DFT results

## Sr3Fe2O5 (Immm)
DFT-HSE06 results
net magnetization: 0.00 μB per atom